Computed values

wurtzite AlN (P63mc, hexagonal), oxygen substitutional on nitrogen complexed with an oxygen substitutional on nitrogen, defect charge -2, C1 point symmetry / r²SCAN / length of the shortest O–Al bond at the defect center 1.722 angstrom / average O–Al bond length (2 bonds) for the defect O atom farther from its nearest Al 1.767 angstrom / total spin magnetic moment 0 μB